DFT results

Task: estimate the GGA-PBEsol result for a (11-20) slab of TiNbAlC (P-6m2, hexagonal) (4.6-Å-thick slab).
Answer: work function Φ 3.77 eV